H-passivated 2×1 Si(100) surface with each dimer atom capped by a single H, one impact of a neutral 50 eV Ar atom, incident along the normal, on a line that passes 1.92 Å from Si 1.2 Å below the top and 0.14 Å from Si 2.5 Å below the top, slab at 0 K, depths below the host's highest atom, negative above it
functional: r2SCAN molecular dynamics
remark: one trajectory, not a mean
distance from the projectile to its nearest atom (at 27 fs): 1.42 Å
distance from the projectile to its nearest atom (at 28.2 fs): 1.38 Å
distance from the projectile to its nearest atom (at 122.5 fs): 3.39 Å
distance from the projectile to its nearest atom (at 247.9 fs): 2.42 Å
distance from the projectile to its nearest atom (at 373.3 fs): 2.87 Å
distance from the projectile to its nearest atom (at 498.7 fs): 2.61 Å